Mo3Se2S2Te2 [Cm, #8] by r2SCAN+SOC (remark: doubtful) => electron effective mass 0.70 mₑ
Ag3Zn2F7 [I4/mmm, #139], at a pressure of 8 GPa by optB88-vdW => electron effective mass 0.40 mₑ
C10H14O4Pt [P-1, #2] by DFT-LDA (remark: doubtful) => electron effective mass 2.57 mₑ
Al5As4P [I-4, #82] by GGA-PBEsol (remark: doubtful) => electron effective mass 0.31 mₑ
BiSe2 [C2/m, #12], +1.5% biaxial strain parallel to (001) by rev-vdW-DF2 (remark: doubtful) => electron effective mass 0.19 mₑ
Hg3Cd5S7Se [P3m1], on the lattice of Hg3Zn5S7Se by r²SCAN => electron effective mass 0.11 mₑ
K2CaTiSe4 [P1, #1] by GGA-PBEsol (remark: doubtful) => electron effective mass 1.52 mₑ
LiAgCrO4 [I-4] by GGA-PBEsol => electron effective mass 1.68 mₑ
YInCl6 [C2/c, #15] by v2-sregTM => electron effective mass 0.93 mₑ
Zn6Hg2S6TeSe [Imm2], -0.8% biaxial strain in the (001) plane by r²SCAN => electron effective mass 0.13 mₑ
C2HgN2 [I-42d, #122] by rVV10 => electron effective mass 1.23 mₑ
ScPS4 [P-1], -2.25% biaxial strain in the (001) plane, other dimensions held by rMS-RPBEl => electron effective mass 0.97 mₑ
La2SiO5 [C2/c] by AM05 => electron effective mass 0.72 mₑ
Pb2Zn2STe3 [R3m, #160] by r²SCAN => electron effective mass 0.43 mₑ
Ag2ZnSiS4 [Pc, #7], at a pressure of 3 GPa by r²SCAN => electron effective mass 0.23 mₑ
Li4Sr4Bi3Sb [I4mm, #107], +1.5% uniaxial deformation along [100] by GGA-PBEsol (remark: doubtful) => electron effective mass 0.15 mₑ
cubic double perovskite Sr2AlNbO6, +3.6% strain along the [111] axis, no transverse cell relaxation by HSE => electron effective mass 0.91 mₑ
Ca2BiInS5 [Cmc21, #36], at a pressure of 6 GPa by GGA-PBEsol => electron effective mass 0.27 mₑ
BaLa2MgS5 [I4/mcm, #140], -1% uniaxial deformation along [110] by r²SCAN => electron effective mass 0.54 mₑ
MgSnN2 [Cm, #8] by PBEsol+D3 => electron effective mass 0.11 mₑ
RbHg2GaTe4 [I222, #23], lattice fixed to that of RbHg2InTe4 by GGA-PBEsol => electron effective mass 0.20 mₑ
Zr3PtS8 [P-3m1, #164] by r2SCAN+D3(BJ) => electron effective mass 0.65 mₑ
Sb2S3 [P21/m] by r2SCAN+D4 => electron effective mass 0.32 mₑ
Mg3SnSe2Te2 [R3m, #160], +1.2% biaxial strain parallel to (11-20) by GGA-PBEsol (remark: doubtful: the gap is so narrow that the bands may be inverted) => electron effective mass 0.24 mₑ